Compound & Space group & System & Functional & Remark & Result \\
\hline
HfNb2WN4 & No. 25 & - & r²SCAN+rVV10 & doubtful: it includes the strain energy of another functional's geometry & ΔHf -1.2 eV atom⁻¹ \\
Hf3TiPd2 & P4mm & - & WC & doubtful: the result may owe much to the strain of another method's geometry & mean density of states in a window of roughly ±0.2 eV centred on EF 0.693 states/eV per atom \\
NiAlGe & No. 129 & - & r2SCAN & - & phonon-limited basal-plane resistivity at 300 K 13.42 μΩ-cm; phonon-induced electrical resistivity in the c direction at 300 K 22.53 μΩ-cm; electron-phonon coupling constant λ 0.346; electronic MFP λe (T = 300 K) 8.604 nm \\
K2LiSb & No. 216 & - & PBEsol & - & ΔHf -0.4 eV atom⁻¹ \\
CsSrIrH6 & F-43m & - & PBEsol & - & ν_VRH 0.435 \\
Ca2AuAl7 & P-4m2 & - & SCAN & doubtful & mean density of states in a window of roughly ±0.2 eV centred on EF 0.172 states/eV per atom \\
Ca4P2ClI & R-3m & - & PET-OMat-S (machine-learned potential) & - & K0 33 GPa \\
MgNiPtZn & No. 216 & - & MACE-MPA-0 (machine-learned potential) & without LO-TO splitting & highest Γ-point phonon frequency 300 cm-1 \\
Y3InO & No. 221 & - & HISS & - & ν_VRH 0.259; longitudinal wave speed cL in a polycrystal 5.058 km/s; transverse acoustic velocity vT in polycrystalline form 2.884 km/s; Debye temperature from elastic constants 342.5 K \\
KCoTe2 & R3m & - & PET-OMat-S (machine-learned potential) & - & elastic tensor component C44 16.76 GPa; ν_VRH 0.276; longitudinal wave speed cL in a polycrystal 3.389 km/s; transverse acoustic velocity vT in polycrystalline form 1.884 km/s; Debye temperature from elastic constants 208.5 K \\
Cd4Zn2Se3STe2 & No. 5 & - & Stillinger-Weber (force field) & - & transverse acoustic velocity vT in polycrystalline form 2.249 km/s; Debye temperature from elastic constants 247.8 K \\
W5Pt & No. 65 & - & HISS & - & calculated electronic band gap 0.0 eV \\
Hf2Zr4TiVN4 & Imm2 & - & HSE06 & - & average volume per atom 15 A^3/atom \\
BaB2PbO6 & No. 148 & +3% biaxial strain parallel to (10-10), zero out-of-plane strain & HSE06 & - & calculated Eg^dir 3.671 eV \\
LiRh2Mg & Fm-3m & - & PET-OMat-S (machine-learned potential) & without LO-TO splitting & highest Γ-point phonon frequency 393 cm-1 \\
Zn6S3Se2Te & P3m1 & +1.5% biaxial strain in the (0001) plane & HSE06 & - & lowest zone-center optical phonon frequency (negative if imaginary) 33.20 cm-1 \\
Sr6S5Se & No. 12 & +1.5% (001) biaxial strain & DSH & - & calculated electronic band gap 4.2 eV \\
Pb3CaTe4 & Cmmm & - & PBEsol & doubtful & effective mass of electrons 0.13 m₀ \\
BeCd2Hg3Te6 & No. 156 & - & r2SCAN & - & effective mass of electrons 0.04 m₀ \\
Ni3PdIn8 & Pm-3m & - & r2SCAN & doubtful & mean density of states in a window of roughly ±0.4 eV centred on EF 0.382 states/eV per atom \\
Nb2Ru2CN & No. 6 & - & r²SCAN+SOC & - & mean density of states in a window of roughly ±0.2 eV centred on EF 0.549 states/eV per atom \\
AgPt & No. 123 & periodic 3/3 multilayer & PBEsol & - & intrinsic resistivity at 300 K 14 μΩ-cm \\
ZnN2F2 & No. 12 & - & rVV10 & doubtful & hole conductivity effective mass (directional harmonic mean) 3.332 m₀ \\
Zn2Ge2P3Sb & No. 5 & - & LDA & - & average volume per atom 21 A^3/atom \\